Calculated properties

When monoclinic Rb2MgZn2Se4 (C2/m) is calculated with PET-OMat-S (machine-learned potential) (remark: without LO-TO splitting), the ω_max(Γ) is 264 1/cm.

When the (100) surface of IrCo (Pnma) (9.1 Å film) is calculated with HISS, the electronic DOS in a window of about ±0.2 eV centered on the Fermi energy is 0.226 states/eV per atom, the spin polarization ratio near the Fermi energy is -9.17 % and the maximum local spin moment is 2.480 Bohr magnetons.

We ran PET-OMat-S (machine-learned potential) on orthorhombic LaFe2C2 (Fddd) and found that its G_H is 74.85 GPa, its modulus of elasticity (Hill average) is 198.9 GPa, its Poisson's ratio (Hill) is 0.329, its longitudinal sound speed in the polycrystalline material is 6.214 km/s, its polycrystalline transverse sound velocity is 3.138 km/s and its Debye temperature Θ_D from the average sound velocity is 457.5 K.

When a neutral V_O center (site 2 of 5) in monoclinic AgBiW2O8 (C2/m) (24-atom cell, chemical potentials of the pure elements) is calculated with HSE06 (remark: doubtful: it includes the strain energy of another functional's geometry), the formation enthalpy is 4.19 eV.